Q: What does DFT (r2SCAN) give for IrRh$_{2}$Mg$_{8}$ (#12)?
A: The mean Mg Bader volume is 6.6 Å3, the mean Rh Bader volume is 43.2 Å3 and the mean Ir Bader volume is 49.5 Å3.